Computed values

appearance of Br⁺ from gaseous CHBr under electron impact (co-products: CH + 2 e⁻) by ωB97M-V//ωB97X-D3(BJ) (remark: a ground state's spin is unsure) -> thermochemical threshold at 0 K 15.02 eV
the gas-phase reaction HfCp2Cl2 + SiF(OH)(OSiH3)2 → Hf(OSiF(OSiH3)2)CpCl2 + CpH, second reactant: a molecular model of a silanol beside a fluoride; surface modeled: silica by PBE0-D3(BJ)//ωB97X-D3(BJ) (remark: not checked against measurements) -> enthalpy of activation at 298 K (singlet pathway, from separated reactants) 32.8 kJ mol⁻¹
decomposition of adsorbed SiH₃N(CH₃)₂ to adsorbed SiH₂N(CH₃)₂ and adsorbed H on the silicon-terminated (101̄1) face of hexagonal MoSi₂ by optB88-vdW//rev-vdW-DF2 (remark: the same calculation in rev-vdW-DF2 missed its lab check) -> transition-state energy relative to the adsorbed reactant 0.63 eV, apparent activation energy relative to the gas-phase reactant -0.13 eV
amorphous form of InGaZnO₄, O atom (bonded to 1 In and 2 Ga; 3.51 Å from the defect) at interstitial H (charge -1; as a hydroxyl; nearest metals Ga at 2.6 Å, Zn at 2.6 Å, Zn at 2.8 Å, In at 2.9 Å and In at 3.1 Å) by r2SCAN (remark: such values missed their lab check; a learned potential made the glass; metals trap two of the electrons, and in HSE06 such forms are almost never as stable as charge +1) -> electric quadrupole coupling constant C_Q of the O-17 nucleus 4.61 MHz, EFG tensor asymmetry 0.55
AlF2 adsorbed on Pt(111) by rev-vdW-DF2 -> shortest Al–Pt bond length between adsorbate and surface 2.50 Å, intra-adsorbate Al–F bond length 1.67 Å
GaAs (F-43m) with C on 3.7% of the As sites (8.1×10²⁰ cm⁻³), periodic array of neutral dopants, at the undoped r2SCAN lattice by r2SCAN -> mean Δa/a_0 (free cell) -0.720 %, lattice strain Δa/a_0 normalised by the number of dopant atoms per unit volume -8.85 Å3
gas-phase dissociation TiCpCl3⁻ → TiCpCl2⁻ + Cl by ωB97M-V//ωB97X-D3(BJ) (remark: not checked against measurements) -> dissociation energy at 0 K 4.25 eV
gaseous WO2⁻, doublet, anion of: tungsten dioxide by ωB97X-D3(BJ) -> harm. freq. (mode 1/3, ascending) 266 1/cm, harm. freq. (mode 2/3, ascending) 929 1/cm, harm. freq. (mode 3/3, ascending) 1001 1/cm
amorphous In-Ga-O with In:Ga = 1:1, O atom (neighbours Ga at 1.80 Å (which has 4 O), Ga at 2.08 Å (5 O), In at 2.14 Å (4 O); 3.62 Å from the defect) at an O vacancy holding one H (charge 0; as H on metal; the missing O was bonded to 2 In and 1 Ga; nearest metals Ga at 1.8 Å, In at 2.3 Å, In at 2.6 Å, In at 3.7 Å and In at 3.7 Å) by r2SCAN (remark: a learned potential made the glass; it may ionize in a larger cell; this form is never the stable one in HSE06) -> s-orbital spin population in the atom's PAW sphere 0.010 electrons, spin-up minus spin-down p occupancy of the atom's PAW sphere 0.068 electrons
β-Si₃N₄ (0001) slab with 6.0 surface NH₂ and 6.0 surface NH per square nanometer, etch step (*N)2(*NH)SiF + HCOOH(g) → (*N)2SiF(OCHO)···*NH2 (HCOOH adding across the Si-N back bond (to *NH)), 1.50 nm² surface cell by ωB97M-V//r²SCAN+rVV10 with a CCSD(T) cluster correction (remark: not checked against measurements) -> ΔE_ads before reaction (negative if bound) -0.61 eV, E(product) − E(separated reactants) 0.54 eV
amorphous Al₂O₃ surface with F at an areal density of 7.2 atoms/nm², surface Al atom (bonded to 2 O and F, and to Cl of the adsorbate; 1.6 Å below the adsorbate-free surface's top heavy atom) beside reacted BCl3 (split into BCl2 (on O) and Cl (on Al)), adsorbate coverage of 0.90 per nm² by r²SCAN+rVV10 (remark: one small patch, and a learned potential made the glass; the surface is metastable, as it has a lower form; other products may be lower) -> smallest bond length d(Al–O) 1.74 Å, max. Al-O bond distance 1.80 Å, length of the Al–F bond 1.78 Å, substrate–adsorbate bond distance d(Al–Cl) 2.09 Å
AlH₂(Me-amd)* decomposition to AlH₂* and Me-amd* on Ir(111), Me-amd: N,N'-dimethylacetamidinate by RPBE//rev-vdW-DF2 (remark: a bond is so stretched that an adsorbate may be little more than its pieces) -> transition-state energy relative to the adsorbed reactant 1.53 eV
the gas-phase reaction RuHF4 → RuF3 + HF by CCSD(T)//PBE0-D3(BJ) (remark: not checked against measurements) -> ΔH_298K for the reaction -15.0 kJ mol⁻¹
Ca-substituted polar orthorhombic HfO₂ with Ca on 3.12% of cation sites and 1.56% of the O sites vacant to compensate it, ε_biax = +1%, (001) film, one Hf₃₁CaO₆₃ SQS, monodomain, axes: 1 long, 3 along P (P = 0 in fluorite) by r²SCAN+rVV10 -> clamped-ion piezoelectric constant e33 0.56 C m⁻², internal-relaxation part of the piezoelectric stress coefficient e33 -2.15 C m⁻², clamped-ion C33 435 GPa
(In, Nb) co-doped monoclinic ZrO₂ (P21/c) with 6.25% In and 6.25% Nb on the cation sites, fully relaxed, single Zr₂₈In₂Nb₂O₆₄ SQS by r²SCAN+rVV10 (remark: not checked against measurements) -> shortest axis of the pseudocubic unit cell 5.118 Å, length of the middle pseudocubic axis 5.225 Å, longest pseudocubic lattice constant 5.282 Å
GaP [#216], As_Ga at the (111) intrinsic stacking fault, q = 0 by r²SCAN (VASP) -> V_rel (far from the fault) 8.9 Å3
an extra Li atom in hydrogenated amorphous silicon nitride (SiN:H) with 20% H, charge +1, mean over cells by DD-PBE0 on r²SCAN geometries (remark: not checked against measurements; the glass is a bond-switching model) -> E_m for migration 10 Å away from the lowest-energy site 1.15 eV
Cl-transfer step from adsorbed SiH₂Cl to the Mo(321) surface, SiH₂Cl* → SiH₂* + Cl* by rev-vdW-DF2 (remark: this method missed its lab check; further bonds break past the saddle) -> transition-state energy relative to the adsorbed reactant 0.14 eV
the reaction Sc(MeCp)3(g) + 3/2 [AlI3]2(g) + 3 H2(g) → Al3Sc(s) + 3 cyclo[C(CH2)CHCHCHCH](g) + 9 HI(g) by ωB97M(2) with measured sublimation enthalpies and rev-vdW-DF2's formation energy of the solid (remark: the same calculation in ωB97M-V missed its lab check) -> reaction enthalpy at 298 K 15.69 eV
C2* → 2 C* on the Cu(111) surface by optB88-vdW//rev-vdW-DF2 (remark: not checked against measurements) -> energy of reaction with all species adsorbed separately 3.19 eV
the gas-phase reaction AsH2(OH) → AsH2 + OH by CCSD(T)//PBE0-D3(BJ) (remark: not checked against measurements) -> bond dissociation energy at 298 K (as an enthalpy) 317.2 kJ mol⁻¹
gas-phase dissociative ionization e⁻ + Si(vinyl)Cl2 → SiCl2 + C2H3⁺ + 2 e⁻ by CCSD(T)//ωB97X-D3(BJ) (remark: not checked against measurements) -> thermochemical threshold at 0 K 10.97 eV
amorphous In-Ga-O with In:Ga = 3:1, O atom (bonded to 2 In and 1 Ga; 3.91 Å from the defect) at interstitial H (charge -1; as H on metal; nearest metals In at 1.8 Å, In at 2.0 Å, Ga at 3.3 Å, Ga at 3.4 Å and Ga at 3.5 Å) by r2SCAN (remark: not checked against measurements; a learned potential made the glass; usually not the lowest form at this charge; includes a lasting rearrangement of the glass; without the cell's charged background, about 0.2 eV higher per unit of positive charge; with the core hole its sign may differ) -> O 1s binding energy shift in the initial-state approximation, relative to the O mean in the pristine film -0.31 eV, change in the atom's initial-state O 1s binding energy on introducing the defect -0.02 eV
clean aluminum (111) surface, reaction MoF6 → MoF5* + F* (dissociative adsorption), 1.10 nm² surface cell by RPBE//r²SCAN+rVV10 (remark: r2SCAN+rVV10 missed its lab check on barriers; a barrierless path may exist) -> activation barrier relative to the adsorbed state 0.38 eV, TS energy vs. separated reactants -1.84 eV, reverse barrier 0.16 eV
CO2 adsorbed on Ni(111) by r²SCAN+rVV10//rev-vdW-DF2 (remark: the same calculation in rev-vdW-DF2 missed its lab check on binding energies) -> Gibbs free energy change on adsorption (harmonic) at 200 °C and 10 Pa 0.72 eV, Gibbs free energy change on adsorption (harmonic) at 300 °C and 10 Pa 0.91 eV, Gibbs free energy change on adsorption (harmonic) at 400 °C and 10 Pa 1.09 eV
Rh2As [Fm-3m] by RPBE (remark: not checked against measurements) -> Drude plasma frequency squared, (ħω_p,D)² 35.1 eV²
H-terminated Ge(110) (one H per surface Ge atom), etch step (*Ge)(*GeH)2GeF + HF(g) + HF(g) → (*Ge)(*GeH)GeF2 + *GeH2 + HF(g) (HF breaking the Ge-Ge chain bond, with a second HF as the proton's relay), 1.36 nm² surface cell by HSE06-D3(BJ)//r²SCAN+rVV10 (remark: r2SCAN+rVV10 missed its lab check on barriers) -> activation barrier relative to the adsorbed reactants 2.54 eV, E_TS (relative to separated reactants) 1.73 eV, activation energy of the reverse reaction starting from the adsorbed products 1.52 eV
Pt_4 on clean ZrN(100), prior to any reaction with the substrate by RPBE (remark: the same calculation in r2SCAN+rVV10 missed its lab check; the program warned about an electronic state) -> energy of the heaped or upright form less the flat-lying form 0.77 eV
Cu_Zr defect 4.6 Å beneath the Si-terminated (021) surface of ZrSi₂, axes c < a < b, Cu relaxes off the site by RPBE on rescaled rev-vdW-DF2 geometries (remark: the same calculation in rev-vdW-DF2 missed its lab check on pure metals) -> E_sub (Cu replacing Zr, solid Cu and Zr as references) 3.73 eV
4H-CSi, complex formed by a hydrogen interstitial defect and a nitrogen atom occupying a carbon lattice site, 4H polytype, charge 0, Cs symmetry, local vibrational mode: the 2nd highest of 4 by r2SCAN -> H→D isotope shift of the defect's harmonic vibrational frequency -412.9 1/cm, harmonic H/D frequency ratio with the defect's H replaced by D 1.373, isotopic shift in harmonic frequency on replacing the defect's ¹⁴N with ¹⁵N -1.7 1/cm
gaseous WH2F2, name: difluorodihydridotungsten by ωB97M-V//ωB97X-D3(BJ) (remark: a ground state's spin is unsure) -> W 5d AO contribution to the ionized MO (vertical ionization) 81 %, F 2p AO contribution to the ionized MO (vertical ionization) 16 %, root-mean-square radius of the orbital emptied on vertical ionisation 1.2 Å
a-SiO₂ with an OH site density of 4.1 sites/nm², reaction O-H* + Si2Cl6 → O-SiCl3* + SiHCl3, 1.45 nm² supercell by r²SCAN+rVV10 (remark: not checked against measurements; one patch of a glass that a learned potential made; the slab has a lower form) -> reaction energy with the products still adsorbed, referenced to the separated reactants -2.02 eV, reaction energy including product desorption, relative to the separated reactants -1.41 eV, energy of the separated products relative to the separated reactants, with surface annealing -1.55 eV, E_des of the gaseous product 0.61 eV